Simulation summary

Task: estimate the phonons alone in PBEsol, at 300 K result for As₃B₄Si in I-42m.
Answer: electron MFP at room temperature 14.6 nm

Q: What does phonons alone in PBEsol, at 300 K give for MoN in P-6m2?
A: The electron MFP at room temperature is 4.6 nm.

Q: What does phonons alone in PBEsol, at 300 K give for Zr3Be2Ge2 in Immm?
A: The electron MFP at room temperature is 9.8 nm.

Task: estimate the phonons alone in r2SCAN, at 300 K result for Nb₂SiV₃ in P6₃/mmc.
Answer: electron MFP at room temperature 2.4 nm

Task: estimate the phonons alone in PBEsol, at 300 K result for ScZrN2 in I41/amd.
Answer: electron MFP at room temperature 9.9 nm

Q: What does phonons alone in PBEsol, at 300 K give for C₃Si₂Ti₅ in R-3m?
A: The electron MFP at room temperature is 11.9 nm.

Q: What does phonons alone in PBEsol, at 300 K give for VCrAlB2 in Cmcm?
A: The electron MFP at room temperature is 5.0 nm.

Task: estimate the phonons alone in r2SCAN, at 300 K result for O₄Sc₇Zr in P1.
Answer: electron MFP at room temperature 3.7 nm

Q: What does phonons alone in PBEsol, at 300 K give for Nb3Ga2 in P4/mbm?
A: The electron MFP at room temperature is 10.6 nm.

Q: What does phonons alone in PBEsol, at 300 K give for CaCu5-type Cu₅Y?
A: The electron MFP at room temperature is 10.6 nm.

Task: estimate the phonons alone in r2SCAN, at 300 K result for NRhRuY₄Zr in Cc.
Answer: electron MFP at room temperature 1.9 nm and phonon contribution to the electrical resistivity at room temperature 172.78 μΩ·cm

Task: estimate the phonons alone in PBEsol, at 300 K result for Dy₆Ga₃Sn₇ in P-6.
Answer: electron MFP at room temperature 10.8 nm